## Ir1 Nb6 Pt1 (Pm-3, no. 200)
DFT (r2SCAN) results
Bader partial charge averaged over Nb sites: 0.73 e
Bader partial charge averaged over Ir sites: -2.26 e
Bader partial charge averaged over Pt sites: -2.14 e

## F4 Sn1 Zn1 (P-1, no. 2)
DFT (r2SCAN) results
Bader partial charge averaged over Zn sites: 1.53 e
Bader partial charge averaged over Sn sites: 1.62 e
Bader partial charge averaged over F sites: -0.79 e

## As1 Ge2 Ti6 (P-62m, no. 189)
DFT (r2SCAN) results
Bader partial charge averaged over Ti sites: 1.02 e
Bader partial charge averaged over Ge sites: -1.96 e
Bader partial charge averaged over As sites: -2.17 e

## Al4 Cr1 (I4/m, no. 87)
DFT (r2SCAN) results
Bader partial charge averaged over Cr sites: -0.27 e
Bader partial charge averaged over Al sites: 0.07 e

## YFe2Si2B (P4/mmm)
DFT (r2SCAN) results
Bader partial charge averaged over Y sites: 1.68 e
Bader partial charge averaged over Fe sites: 0.00 e
Bader partial charge averaged over Si sites: -0.50 e
Bader partial charge averaged over B sites: -0.69 e

## Ba4 In1 Nb1 O8 (Cmmm, no. 65)
DFT (r2SCAN) results
Bader partial charge averaged over Ba sites: 1.55 e
Bader partial charge averaged over In sites: 1.92 e
Bader partial charge averaged over Nb sites: 2.82 e
Bader partial charge averaged over O sites: -1.37 e

## Zr2Cu2P3 (C2/m)
DFT (r2SCAN) results
Bader partial charge averaged over Zr sites: 1.72 e
Bader partial charge averaged over Cu sites: 0.18 e
Bader partial charge averaged over P sites: -1.26 e

## Al7 Ga12 Zn1 (R-3, no. 148)
DFT (r2SCAN) results
Bader partial charge averaged over Zn sites: -0.25 e
Bader partial charge averaged over Ga sites: -0.34 e
Bader partial charge averaged over Al sites: 0.63 e